We ran r2SCAN on the TbWC2 (100) surface (Pnma) (terminated by C over C and TbW) and found that its work function is 4.09 eV. When a H interstitial defect (H_{i}) in Cd4SeS3 (R3m) is calculated with r²SCAN+rVV10 with HSE06 band edges (remark: further charges may be stable), the transition level above valence band (+1/-1) is 1.60 eV and the transition level below conduction band (+1/-1) is 0.11 eV. We ran HSE06 on the (20-1) surface of Cu2CdSnSeS3 (Cm) (ending in Cu2SeS over CdSnS2, from the bulk band edges) and found that its ionization energy is 6.19 eV. We ran HSE06 on Cd on the Ag site (CdAg) in Rb2Ag4S3 (C2/m) (4i site at (0.49, 0, 0.63)) and found that its transition level above valence band (+1/0) is 0.92 eV and its transition level below conduction band (+1/0) is 0.02 eV.